Simulation summary

Task: estimate the HSE result for the (010) surface of CuGe2P3 (space group Imm2) (11.3 Å film) (remark: doubtful: it includes the strain energy of another functional's geometry).
Answer: surface energy σ 0.93 J/m^2

Task: estimate the PET-MAD-S 1.6 (machine-learned potential) result for a neutral Hg-on-Zn antisite (site 4 of 4) in Hg2Zn4STe5 (space group Cm) (36-atom cell, from the pure elements).
Answer: energy of formation 0.94 eV